Computed values

Lu2Pb2O7 (C2/m) | r2SCAN+rVV10 (remark: doubtful) | hole conductivity effective mass (directional harmonic mean) 3.425 m₀
Al3P2As (Imm2) | DFT-LDA | hole conductivity effective mass (directional harmonic mean) 0.309 m₀ | G_VRH 44.95 GPa | Hill-averaged Young's modulus 114.6 GPa
GeSi2N4 (Pm), under uniaxial strain of -1.6% in the [001] direction | GFN1-xTB (tight binding) | hole conductivity effective mass (directional harmonic mean) 1.944 m₀ | elastic strain energy 1.819 meV/atom | uniaxial stress (tension positive) -3.013 GPa
AgCuBr2 (R3m), under uniaxial strain of +0.75% in the [0001] direction | GGA-PBE | hole conductivity effective mass (directional harmonic mean) 0.516 m₀ | elastic strain energy 0.155 meV/atom | uniaxial stress (tension positive) 0.255 GPa
CuI (P3m1), under biaxial strain of +2% in the (0001) plane | GLLB-SC | hole conductivity effective mass (directional harmonic mean) 0.614 m₀ [experiment: unstrained CuI (γ, F-43m): hole mass 1.4 m_e]
Sc3C2Cl (P-3m1) | WC (remark: doubtful) | hole conductivity effective mass (directional harmonic mean) 0.372 m₀
LuSi2NbO8 (I-4m2) | DFT-LDA | hole conductivity effective mass (directional harmonic mean) 3.350 m₀
cubic BAs (F-43m), +3.38% shear strain between [110] and [001] | GFN1-xTB (tight binding) | hole conductivity effective mass (directional harmonic mean) 0.220 m₀ | elastic strain energy 7.162 meV/atom | shear stress τ 5.195 GPa
RbCuMnS2 (I-4m2), under biaxial strain of -4.5% in the (001) plane | GGA-PBE | hole conductivity effective mass (directional harmonic mean) 0.624 m₀ | highest spin magnetic moment among all atomic sites 4.062 μB | elastic strain energy 26.36 meV/atom | half-trace of the in-plane stress tensor (compression negative) -4.423 GPa
CsSrClI2 (P4/mmm) | GGA-PBE (remark: doubtful) | hole conductivity effective mass (directional harmonic mean) 1.264 m₀
GaAl2N3 (P3m1) | DFT-LDA | hole conductivity effective mass (directional harmonic mean) 0.693 m₀
ordered Sn0.75Ge0.25O2 (C2/m), -4.5% strain along [100], no Poisson relaxation | GGA-PBE | hole conductivity effective mass (directional harmonic mean) 2.686 m₀ | uniaxial stress (tension positive) -10.37 GPa
Cd2BiTaO6 (R-3), -3% biaxial strain in the (0001) plane | LAK (remark: doubtful) | hole conductivity effective mass (directional harmonic mean) 0.685 m₀
ordered Sn0.25Si0.75O2 (Pmm2), under uniaxial strain of -2% in the [001] direction | GGA-PBE | hole conductivity effective mass (directional harmonic mean) 1.502 m₀ | elastic strain energy 5.681 meV/atom | uniaxial stress (tension positive) -10.06 GPa
ordered Ge0.25Si0.75O2 (C2), under uniaxial strain of -0.8% in the [010] direction | GGA-PBEsol | hole conductivity effective mass (directional harmonic mean) 2.421 m₀ | elastic strain energy 0.313 meV/atom | uniaxial stress (tension positive) -0.354 GPa
Sn2WSiO8 (R3m), at a pressure of 0.5 GPa | r²SCAN | hole conductivity effective mass (directional harmonic mean) 3.205 m₀
high quartz (SiO2), +1.5% strain along [1-100], no Poisson relaxation | r2SCAN+D3(BJ) (remark: doubtful) | hole conductivity effective mass (directional harmonic mean) 2.461 m₀
W2MoS6, 2D sheet | GGA-PBE | hole conductivity effective mass (directional harmonic mean) 0.456 m₀
BN (F-43m), at 1.5 GPa | GGA-PBE | hole conductivity effective mass (directional harmonic mean) 0.523 m₀
NaLiSe (P4/nmm) | LDA (VWN) | hole conductivity effective mass (directional harmonic mean) 0.720 m₀
Pb3HfZrTiO9 (P3m1) | GLLB-SC | hole conductivity effective mass (directional harmonic mean) 0.849 m₀
ordered Ge0.0625Si0.9375 (Amm2), under biaxial strain of +0.5% in the (010) plane | optB88-vdW | hole conductivity effective mass (directional harmonic mean) 0.226 m₀
Au2O3 (Fdd2) | GGA-PBEsol | hole conductivity effective mass (directional harmonic mean) 2.055 m₀
RbAgBr2 (P-3m1) | GGA-PBE | hole conductivity effective mass (directional harmonic mean) 1.243 m₀